Calculated properties

Within r²SCAN on HSE06 geometries, Mn on Hf's site in monoclinic HfO2 [P21/c] (charge 0, spin 3/2, about C1 symmetry, nucleus: Hf with 7 O at 2.04 to 2.22 Å, 3.1 Å from the atom with the most spin) (remark: hardly checked against measurements for such a metal; the isotropic part lacks core polarization) is found to have an isotropic ¹⁷⁷Hf hyperfine coupling a of 8.46 MHz and an axial ¹⁷⁷Hf hyperfine coupling b (A∥ = a + 2b) of 0.53 MHz.